Within HSE, the In–Mg complex (In(Ga)–Mg(Ga)) in wurtzite gallium mononitride (charge 0, spin 1/2, about C1 symmetry, nucleus: Ga with 4 N at 1.91 to 1.96 Å, 1.91 Å from the atom with the most spin, the 3rd highest in isotropic coupling's size of 3 such) (remark: may not be the lowest state of this charge; the cell is far too small for this state; sensitive to the k-mesh; the isotropic part lacks core polarization) is found to have a ⁶⁹Ga isotropic hyperfine coupling of -37.9 MHz and an axial hyperfine coupling constant b of ⁶⁹Ga (with A∥ = a + 2b) of -0.42 MHz.
A S atom occupying an O lattice site (S(O)) in β-gallium sesquioxide (charge +1, spin 1/2, on the O site with 3 Ga at a mean 1.91 Å, about C1 symmetry, nucleus: Ga with 6 O at 1.92 to 2.06 Å, 3.25 Å from the atom with the most spin) was studied in DD-PBE0 on HSE06 geometries (remark: this charge is never the stable one; the isotropic part lacks core polarization), where its ⁶⁹Ga isotropic hyperfine coupling equals -22.8 MHz and its axial hyperfine coupling constant b of ⁶⁹Ga (with A∥ = a + 2b) equals -0.38 MHz.